First-principles data

According to r2SCAN meta-GGA, AuCoSn<sub>2</sub> [#156] (under biaxial strain of +0.5% in the (0001) plane) has an average volume per atom of 19.5 Å^3/atom.
At the DFT (PBEsol) level, Ba<sub>2</sub>O<sub>6</sub>SnZr [#123] shows a unit cell dimension a of 5.857 angstrom, a c of 4.172 angstrom, a crystal density of 6.735 g/cc, an average nearest-neighbour interatomic distance of 2.242 angstrom, a min. Ba–1NN distance of 2.929 angstrom and a largest Ba–ligand distance in the first coordination shell of 2.939 angstrom.
At the DFT (PBE) level, HfOs [Pm-3m] (+1% biaxial strain in the (111) plane) shows a unit cell dimension a of 3.267 angstrom, a crystal density of 17.56 g/cc, an average nearest-neighbour interatomic distance of 2.795 angstrom, a min. Os–1NN distance of 2.795 angstrom, a largest Os–ligand distance in the first coordination shell of 2.841 angstrom and a (111) out-of-plane strain of -0.818 %. Experimentally, unstrained HfOs (CsCl type, Pm-3m) has a = 3.239 Å.
According to DFT (PBE), CuMnO2 [P-1] (on the lattice of NaMnO2) has a magnetic moment of 0.00 μB/atom.
According to rev-vdW-DF2, Ca2InTaO6 [P4/mmm] has a calculated band gap of 1.20 eV.
At the PBE+D3(BJ) level, ordered HfS<sub>0.4</sub>Se<sub>1.6</sub> [#164] (under biaxial strain of +3% in the (0001) plane) shows a unit cell dimension a of 3.805 angstrom, a c of 29.68 angstrom, a crystal density of 7.088 g/cc, an average nearest-neighbour interatomic distance of 2.655 angstrom, a min. S–1NN distance of 2.566 angstrom and a largest S–ligand distance in the first coordination shell of 2.566 angstrom.
According to DFT (PBEsol), CdGeO<sub>4</sub>Zn [#74] (lattice parameters set to CdZnSiO<sub>4</sub> values) has a calculated band gap of 0.69 eV.
According to rev-vdW-DF2, N<sub>6</sub>Nb<sub>3</sub>Ta<sub>2</sub>Ti [#156] (under biaxial strain of -1.6% in the (0001) plane) has an average DOS within approximately ±0.4 eV of the Fermi level of 0.292 states/eV per atom.
At the PBE+D3(BJ) level, ordered Hf<sub>0.5</sub>Zr<sub>0.5</sub>Se<sub>2</sub> [#164] (under biaxial strain of +1.5% in the (0001) plane) shows an E<sub>strain</sub> of 4.459 meV atom⁻¹ and an average in-plane stress (tensile positive) of 1.952 GPa.
According to PBE+D3(BJ), ordered HfS<sub>1.75</sub>Se<sub>0.25</sub> [#156] (under biaxial strain of -0.75% in the (0001) plane) has a calculated band gap of 0.67 eV.
At the SCAN level, potassium diiodoargentate(I) [#164] (remark: without LO-TO splitting) shows a highest optical phonon frequency at Γ of 134 cm⁻¹.
According to DFT (PBE), Al<sub>2</sub>LaLuO<sub>6</sub> [#155] (under biaxial strain of -2.4% in the (0001) plane) has an E<sub>strain</sub> of 18.79 meV atom⁻¹ and an average in-plane stress (tensile positive) of -11.79 GPa.
According to DFT (PBEsol), zinc-blende GaSb [F-43m] has a relative total energy (Pm-3m phase taken as zero) of -233.4 meV atom⁻¹.
According to LDA (VWN), Co<sub>2</sub>Mo [#227] has an average DOS within approximately ±0.2 eV of the Fermi level of 1.781 states/eV per atom, a near-E<sub>F</sub> spin polarization of -8.93 % and a highest spin magnetic moment among all atomic sites of 0.291 μ_B.
According to PET-MAD-S 1.6 (machine-learned potential), MgCu2-type Pd<sub>2</sub>Sr (lattice parameters set to SrRh<sub>2</sub> values) (remark: without LO-TO splitting) has a highest optical phonon frequency at Γ of 256 cm⁻¹.
At the DFT (PBEsol) level, AuGa<sub>3</sub> [#223] shows an average volume per atom of 17.5 Å^3/atom.
At the DFT (PBE) level, BeCaCoGe<sub>2</sub> [#129] shows a unit cell dimension a of 4.040 angstrom and a c of 9.841 angstrom.
According to CHGNet 0.3.0 (machine-learned potential), a sheet of SnSSe (-1% biaxial strain in its plane) (remark: without LO-TO splitting) has a highest optical phonon frequency at Γ of 243 cm⁻¹.
According to PBE+D3(BJ), B<sub>4</sub>P<sub>3</sub>Sb [#215] (under biaxial strain of +3% in the (110) plane) has a m<sub>h</sub>* (harmonic average over directions) of 0.301 m₀.
According to r2SCAN meta-GGA, Cd3SSeTe [P3m1] (+3% biaxial strain in the (0001) plane) has a (0001) out-of-plane strain of -2.476 %.
According to PW91, C14 Laves phase Co<sub>2</sub>Nb has a magnetic moment of 0.31 μB/atom.
According to PET-OMAD-S+D3(BJ) (machine-learned potential), ordered In<sub>0.6</sub>Al<sub>0.4</sub>As [#160] (under biaxial strain of -1% in the (0001) plane) has an average volume per atom of 24.9 Å^3/atom.
At the PET-OMat-S (machine-learned potential) level, Br<sub>2</sub>CsIPb [#123] (+1.6% equibiaxial strain in (100), other strain components zero) shows a lowest zone-center optical phonon frequency (negative if imaginary) of -27.63 cm⁻¹.
At the AM05 level, InO<sub>6</sub>Pb<sub>2</sub>Sb [#123] shows an average volume per atom of 13.8 Å^3/atom.
At the DFT-LDA level, rutile TiO2 [P42/mnm] (+4.5% shear strain between [100] and [001]) shows an E<sub>strain</sub> of 7.919 meV atom⁻¹ and a shearing stress (τ) of 5.571 GPa.
At the DFT (PBE) level, ordered Ga<sub>0.5</sub>Al<sub>0.5</sub> [#166] (under biaxial strain of +3% in the (10-10) plane) shows an average volume per atom of 17.7 Å^3/atom.
According to PET-OMAD-S+D3(BJ) (machine-learned potential), GeN<sub>4</sub>SiTi [#6] has an enthalpy of formation of -0.93 eV per atom.
According to MACE-MPA-0 (machine-learned potential), hcp elemental rubidium [#194] has a bulk modulus K of 3 GPa. Experimentally, Rb (bcc, Im-3m) has a bulk modulus of 2.5 GPa.
At the PBE0@PBE level, ordered In<sub>0.75</sub>Ga<sub>0.25</sub>Te [#156] (under biaxial strain of +2% in the (0001) plane) (remark: doubtful: the step to a band edge, which was taken from another method's bands, may not hold here) shows a calculated band gap of 0.00 eV.
At the HSE06@PBE level, YTaO4 [P-4m2] shows a calculated band gap of 4.39 eV. In experiments on YTaO4 (phase not stated), the optical gap is 5.1 eV (undoped, absorption and luminescence spectra).
According to PW91, Cd<sub>3</sub>MgO<sub>8</sub>Sn<sub>2</sub> [#6] (remark: doubtful) has a m<sub>h</sub>* (harmonic average over directions) of 3.044 m₀.
According to HSE06 hybrid DFT, Mg3Zn2O5 [Immm] has a calculated E<sub>g</sub>^dir of 4.543 eV.